When body-centered cubic Li is calculated with DFT-PBEsol, the density of states within about 0.2 eV of the Fermi level is 0.481 states/eV per atom, the mean Fermi velocity is 8.371 10⁵ m/s, the shear modulus (Hill average) is 4.33 GPa, the Young's modulus (Hill average) is 11.74 GPa, the elastic constant C11 is 14.57 GPa and the elastic constant C12 is 13.05 GPa. In the lab, Li (Im-3m) shows a shear modulus of 4.2 GPa (β (bcc, A2)), a Young's modulus of 11.47 GPa (bcc, 83 K), a C11 of 13.4 GPa (bcc, single crystal) and a C12 of 11.44 GPa (bcc, single crystal, 298 K).